Computed values

InGaZnO₄ in a low-density amorphous state at 5.24 g/cm³, O atom (bonded to 2 Ga and 1 Zn; 2.91 Å from the defect) at an O vacancy holding one H (charge -1; as H on metal; the missing O was bonded to 2 In and 2 Zn; nearest metals In at 1.7 Å, Zn at 1.8 Å, In at 2.1 Å, Zn at 2.3 Å and Ga at 3.4 Å)
functional: r²SCAN
remark: such values missed their lab check; a learned potential made the glass; it may ionize in a larger cell; metals trap two of the electrons, and in HSE06 such forms are almost never as stable as charge +1; the sign means little, as η is near 1
quadrupole coupling C_Q of ¹⁷O: 4.79 MHz
field-gradient asymmetry η: 0.91